Q: What does DFT (PBE) give for GeSi2C2Sn (P3m1)?
A: The ΔH_f is 0.41 eV/atom.

Task: estimate the DFT-LDA result for strontium yttrium ruthenate (#148) (remark: doubtful: it includes the strain energy of another functional's geometry).
Answer: ΔH_f -2.78 eV/atom

Q: What does PET-MAD-S 1.6 (machine-learned potential) give for Sn5C3 (#25)?
A: The ΔH_f is 0.79 eV/atom.

Task: estimate the DFT (PBEsol) result for Pd6GeSi2 (#189).
Answer: ΔH_f -0.68 eV/atom